First-principles data

α-AlF3(01-12) at the hexacoordinated surface site, reaction Al* + 3 F* + CF3COOH(g) → Al vacancy + AlF2(CF3COO)(g) + HF(g) at a top Al atom (originally bonded to 6 F), surface area of 1.92 nm² per cell / HSE06-D3(BJ)//r2SCAN+rVV10 (remark: r2SCAN+rVV10 missed its lab check on which materials etch) / overall reaction energy per atom removed 5.07 eV
bulk SrF2 crystal (Fm-3m), etch reaction SrF2(s) + 2 NH3(g) → Sr(NH2)2(g) + 2 HF(g) / RPBE//r2SCAN+rVV10 (remark: only r2SCAN+rVV10 has a lab check's verdict) / overall reaction energy per atom removed 6.61 eV
fluorinated (110)-oriented rutile SnO2 with a surface fluorine concentration of 9.3 atoms nm⁻², reaction Sn* + 4 F* + 4 iPrOH(g) → Sn vacancy + Sn(OiPr)4(g) + 4 HF(g) at a top Sn atom (originally bonded to 5 O and 1 F), surface area of 1.29 nm² per cell / HSE06-D3(BJ)//r2SCAN+rVV10 (remark: r2SCAN+rVV10 missed its lab check on which materials etch; sensitive to the slab's thickness) / overall reaction energy per atom removed 6.61 eV
clean Cu2O(111), reaction Cu* + HCl(g) + PMe3(g) → Cu vacancy holding 1 H + CuCl(PMe3)(g) at a top Cu atom (originally bonded to 1 O), surface area of 1.24 nm² per cell / r2SCAN+rVV10 (remark: not checked against measurements; its electronic state is in doubt) / overall reaction energy per atom removed -1.01 eV
HfF4(-111), reaction Hf* + 4 F* + 3 CH4(g) → Hf vacancy + HfF(CH3)3(g) + 3 HF(g) at a top Hf atom (originally bonded to 6 F), 1.78 nm² cell / r2SCAN+rVV10 (remark: this method missed its lab check on which materials etch) / overall reaction energy per atom removed 10.20 eV
CuCl(110), reaction Cu* + Cl* + Hacnac(g) → Cu vacancy + Cu(acnac)(g) + HCl(g) (acnac = 4-iminopent-2-en-2-olate) at a top Cu atom (originally bonded to 3 Cl), 1.60 nm² cell / r2SCAN+rVV10 (remark: this method missed its lab check on which materials etch; the whole slab distorted, so it may not be the real surface) / overall reaction energy per atom removed 2.96 eV
InF3(01-12), reaction In* + 3 F* + en(g) → In vacancy + InF3(en)(g) (en = ethylenediamine) at a top In atom (originally bonded to 6 F), 1.17 nm² cell / ωB97M-V//r2SCAN+rVV10 (remark: not checked against measurements) / overall reaction energy per atom removed 2.68 eV
bulk CaF2 crystal (Fm-3m), etch reaction CaF2(s) + 2 CH3OH(g) → Ca(OCH3)2(g) + 2 HF(g) / r2SCAN+rVV10 / overall reaction energy per atom removed 5.95 eV
HfO2(-111) (monoclinic, fluorinated surface, 18.3 F/nm²), reaction Hf* + 4 F* + 2 CH3CN(g) → Hf vacancy + HfF4(CH3CN)2(g) at a top Hf atom (originally bonded to 6 F; already out on the surface, 6.3 Å from its lattice site), on a reconstructed surface, cell area 1.31 nm² / ωB97M-V//r2SCAN+rVV10 (remark: not checked against measurements; the surface has many rebuilt forms, and lower ones may exist; the surface is metastable, as it has a lower form) / overall reaction energy per atom removed 1.23 eV
bulk MnCl2 crystal (R-3m), etch reaction MnCl2(s) + en(g) → MnCl2(en)(g) (en = ethylenediamine) / ωB97M-V//r2SCAN+rVV10 (remark: only r2SCAN+rVV10 has a lab check's verdict) / overall reaction energy per atom removed 0.48 eV
fluorinated bixbyite In2O3(111), with 3.4 F per nm², reaction In* + 3 F* + 3 Htfac(g) → In vacancy + In(tfac)3(g) + 3 HF(g) (tfac = trifluoroacetylacetonate) at a top In atom (originally bonded to 3 O and 3 F), 1.78 nm² cell / HSE06-D3(BJ)//r2SCAN+rVV10 (remark: r2SCAN+rVV10 missed its lab check on which materials etch) / overall reaction energy per atom removed 4.45 eV
Cl-covered monoclinic HfO2(-111), 9.2 Cl atoms/nm², reaction Hf* + 4 Cl* + 2 H2O(g) → Hf vacancy + HfCl2(OH)2(g) + 2 HCl(g) at a top Hf atom (originally bonded to 4 O and 3 Cl), surface area of 1.31 nm² per cell / ωB97M-V//r2SCAN+rVV10 (remark: r2SCAN+rVV10 missed its lab check on which materials etch; includes the strain of a crowded layer; may include a rearrangement of the surface) / overall reaction energy per atom removed 2.24 eV
(111) crystal plane of beta-phase PbF2, as a surface, reaction Pb* + 2 F* + 2 SiCl4(g) → Pb vacancy + PbCl2(g) + 2 SiFCl3(g) at a top Pb atom (originally bonded to 7 F), surface area of 1.35 nm² per cell / rev-vdW-DF2//r2SCAN+rVV10 (remark: r2SCAN+rVV10 missed its lab check on which materials etch; may include a rearrangement of the surface; the vacancy's form may be peculiar to r2SCAN+rVV10) / overall reaction energy per atom removed 1.58 eV
(110) ZnF2 surface, reaction Zn* + 2 F* + 2 THF(g) → Zn vacancy + ZnF2(THF)2(g) at a top Zn atom (originally bonded to 5 F), surface area of 1.65 nm² per cell / r2SCAN+rVV10 (remark: not checked against measurements) / overall reaction energy per atom removed 2.28 eV
bulk MgF2 (P42/mnm), etch reaction MgF2(s) + 2 CH3CN(g) → MgF2(CH3CN)2(g) / HSE06-D3(BJ)//r2SCAN+rVV10 (remark: only r2SCAN+rVV10 has a lab check's verdict) / overall reaction energy per atom removed 2.47 eV
bulk GeO2 crystal (P42/mnm), etch reaction GeO2(s) + 4 Hacac(g) → Ge(acac)4(g) + 2 H2O(g) / rev-vdW-DF2//r2SCAN+rVV10 (remark: only r2SCAN+rVV10 has a lab check's verdict) / overall reaction energy per atom removed 1.34 eV
bulk GaF3 crystal (R-3c), etch reaction GaF3(s) + NH3(g) → GaF2(NH2)(g) + HF(g) / rev-vdW-DF2//r2SCAN+rVV10 (remark: only r2SCAN+rVV10 has a lab check's verdict) / overall reaction energy per atom removed 2.44 eV
(10-14) FeCl2 surface, reaction Fe* + 2 Cl* + 2 HI(g) → Fe vacancy + FeI2(g) + 2 HCl(g) at a top Fe atom (originally bonded to 5 Cl), surface area of 1.50 nm² per cell / RPBE//r2SCAN+rVV10 (remark: r2SCAN+rVV10 missed its lab check on which materials etch; includes a rearrangement of the surface; its electronic state is in doubt; the vacancy's form may be peculiar to r2SCAN+rVV10) / overall reaction energy per atom removed -0.03 eV
(-111) crystal plane of beta-phase ZrF4, as a surface, reaction Zr* + 4 F* + 2 SiI4(g) → Zr vacancy + ZrF2I2(g) + 2 SiFI3(g) at a top Zr atom (originally bonded to 6 F), surface area of 1.80 nm² per cell / RPBE//r2SCAN+rVV10 (remark: r2SCAN+rVV10 missed its lab check on which materials etch) / overall reaction energy per atom removed 0.28 eV
clean CaO(100), reaction Ca* + 2 HCl(g) + NH3(g) → Ca vacancy holding 2 H + CaCl2(NH3)(g) at a top Ca atom (originally bonded to 5 O), surface area of 1.37 nm² per cell / RPBE//r2SCAN+rVV10 (remark: not checked against measurements) / overall reaction energy per atom removed -1.19 eV
ScF3(100), fivefold site, reaction Sc* + 3 F* + 2 H2O(g) → Sc vacancy + ScF(OH)2(g) + 2 HF(g) at a top Sc atom (originally bonded to 5 F), surface area of 1.62 nm² per cell / RPBE//r2SCAN+rVV10 (remark: r2SCAN+rVV10 missed its lab check on which materials etch; includes a rearrangement of the surface; the vacancy's form may be peculiar to r2SCAN+rVV10) / overall reaction energy per atom removed 5.92 eV
clean α-Al2O3(0001), reaction Al* + 3 HCl(g) + 2 N2H4(g) → Al vacancy holding 3 H + AlCl3(N2H4)2(g) at a top Al atom (originally bonded to 3 O), surface area of 1.37 nm² per cell / RPBE//r2SCAN+rVV10 (remark: not checked against measurements) / overall reaction energy per atom removed -3.25 eV
bare CoO(100), reaction Co* + 2 CH3COOH(g) → Co vacancy holding 2 H + Co(CH3COO)2(g) at a top Co atom (originally bonded to 5 O), 1.42 nm² cell / RPBE//r2SCAN+rVV10 (remark: r2SCAN+rVV10 missed its lab check on which materials etch; a structure isn't fully relaxed; another spin state is close in energy) / overall reaction energy per atom removed -0.06 eV
bulk CdF2 crystal (Fm-3m), etch reaction CdF2(s) + HI(g) → CdFI(g) + HF(g) / HSE06-D3(BJ)//r2SCAN+rVV10 (remark: only r2SCAN+rVV10 has a lab check's verdict) / overall reaction energy per atom removed 1.54 eV
bulk LaF3 (P-3c1), etch reaction LaF3(s) + 2 Hacnac(g) → LaF(acnac)2(g) + 2 HF(g) (acnac = 4-iminopent-2-en-2-olate) / ωB97M-V//r2SCAN+rVV10 (remark: only r2SCAN+rVV10 has a lab check's verdict) / overall reaction energy per atom removed 4.73 eV
bulk Sc2O3 (Ia-3), etch reaction 1/2 Sc2O3(s) + 3 CH3COOH(g) → Sc(CH3COO)3(g) + 1.5 H2O(g) / r2SCAN+rVV10 / overall reaction energy per atom removed 0.56 eV
bulk PdCl2 crystal (Pnnm), etch reaction PdCl2(s) + 2 Hacac(g) → Pd(acac)2(g) + 2 HCl(g) / r2SCAN+rVV10 / overall reaction energy per atom removed 1.53 eV
(10-10) LaCl3 surface, reaction La* + 3 Cl* + 2 CH3SH(g) → La vacancy + LaCl(SCH3)2(g) + 2 HCl(g) at a top La atom (originally bonded to 8 Cl), surface area of 1.96 nm² per cell / rev-vdW-DF2//r2SCAN+rVV10 (remark: r2SCAN+rVV10 missed its lab check on which materials etch) / overall reaction energy per atom removed 6.17 eV
bulk CrF3 crystal (R-3c), etch reaction CrF3(s) + 2 Hhfac(g) → CrF(hfac)2(g) + 2 HF(g) / RPBE//r2SCAN+rVV10 (remark: only r2SCAN+rVV10 has a lab check's verdict) / overall reaction energy per atom removed 0.86 eV
bulk TiO2 crystal (P42/mnm), etch reaction TiO2(s) + 4 Htfac(g) → Ti(tfac)4(g) + 2 H2O(g) (tfac = trifluoroacetylacetonate) / ωB97M-V//r2SCAN+rVV10 (remark: only r2SCAN+rVV10 has a lab check's verdict) / overall reaction energy per atom removed 0.37 eV
F-terminated bixbyite Y2O3(111) (3.1 F nm⁻²), reaction Y* + 3 F* + H2(g) → Y vacancy + YHF2(g) + HF(g) at a top Y atom (originally bonded to 3 O and 3 F), surface area of 1.94 nm² per cell / rev-vdW-DF2//r2SCAN+rVV10 (remark: r2SCAN+rVV10 missed its lab check on which materials etch) / overall reaction energy per atom removed 10.23 eV
(010) YF3 surface, reaction Y* + 3 F* + 2 SiBr4(g) → Y vacancy + YFBr2(g) + 2 SiFBr3(g) at a top Y atom (originally bonded to 8 F), surface area of 1.66 nm² per cell / HSE06-D3(BJ)//r2SCAN+rVV10 (remark: r2SCAN+rVV10 missed its lab check on which materials etch) / overall reaction energy per atom removed 4.96 eV